Simulation summary

Si replacing Hf near the interface of an amorphous HfO₂ layer on amorphous InGaZn₄O₇, 5.4 Å from interface 1 in a-HfO₂, coordinated by 7 O | DFT-HSE06 (remark: one site in one model; shallow levels aren't counted) | equilibrium charge state over the entire bandgap of amorphous InGaZn₄O₇: 0.00 e